Computed values

GaMe3 adsorbed on Ge(100)-(2×1), with one H on each dimer atom, intact molecule, surface coverage 0.78 nm^-2 / ωB97M-V//r2SCAN+rVV10 (remark: not checked against measurements; at best metastable, as a reacted form is lower in r2SCAN+rVV10) / binding energy to the surface (negative if bound) -0.56 eV
C2H4 adsorbed on Co(0001) / RPBE//rev-vdW-DF2 (remark: the same calculation in rev-vdW-DF2 missed its lab check) / ΔE_ads (negative for stable adsorption) -0.28 eV / formation energy (reference species: CH4(g), H2(g)) 2.15 eV
HCl adsorbed on the α-quartz SiO2(0001) surface bearing 9.7 F atoms per nm², intact molecule, surface coverage 0.70 nm^-2 / ωB97M-V//r2SCAN+rVV10 (remark: not checked against measurements) / binding energy to the surface (negative if bound) -0.20 eV
MoO2Cl2 adsorbed on bare β-Ga2O3(010), coverage 0.73 per nm², intact / rev-vdW-DF2//r2SCAN+rVV10 (remark: not checked against measurements; the surface is metastable, as it has a lower form; at best metastable, as a reacted form is lower in r2SCAN+rVV10) / binding energy to the surface (negative if bound) -2.76 eV
AlMe2Cl adsorbed on diamond(111), with one H on each top C atom, intact molecule, surface coverage 1.14 nm^-2 / rev-vdW-DF2//r2SCAN+rVV10 (remark: not checked against measurements; counts from the monomer, though the vapour can be largely dimers) / binding energy to the surface (negative if bound) -0.40 eV
CO2–NiSi(010) adsorption system (nickel/silicon surface termination, Miller indices in the b < a < c setting) / RPBE//rev-vdW-DF2 (remark: the same calculation in rev-vdW-DF2 missed its lab check) / ΔE_ads (negative for stable adsorption) -0.38 eV / E_form (ref. H2O(g), CH4(g), H2(g)) 1.63 eV
Al(N(CH3)2)F2 adsorbed on Al-terminated RuAl(100) / rev-vdW-DF2 (remark: this method missed its lab check) / ΔE_ads (negative for stable adsorption) -2.96 eV / formation energy with Al(s), CH4(g), NH3(g), HF(g) and H2(g) as reference species -3.95 eV
SF6 on Si(100)-(2×1) with each dimer atom capped by a single Cl, intact molecule, surface coverage 0.85 nm^-2 / RPBE-D3//r2SCAN+rVV10 (remark: not checked against measurements) / binding energy to the surface (negative if bound) -0.13 eV
AlMe2(OiPr) adsorbed on amorphous Si3N4 with 4.3 NH2 and 4.3 NH per nm², intact molecule, surface coverage 0.86 nm^-2 / r2SCAN+rVV10 (remark: not checked against measurements; one small patch, and a learned potential made the glass; counts from the monomer, though the vapour can be largely dimers; the surface is metastable, as it has a lower form) / binding energy to the surface (negative if bound) -1.98 eV
CpH on the Co/Si-terminated CoSi2(110) surface / rev-vdW-DF2 (remark: this method missed its lab check) / ΔE_ads (negative for stable adsorption) -1.58 eV / formation energy (reference species: CH4(g), H2(g)) 4.42 eV
H2/Pt(111) adsorption system / r2SCAN+rVV10//rev-vdW-DF2 (remark: the same calculation in rev-vdW-DF2 missed its lab check) / ΔE_ads (negative for stable adsorption) -0.08 eV
TiCl4 adsorbed at the bare (-111) face of monoclinic ZrO2, intact molecule, surface coverage 0.75 nm^-2 / RPA@PBEsol//r2SCAN+rVV10 (remark: not checked against measurements) / binding energy to the surface (negative if bound) -2.83 eV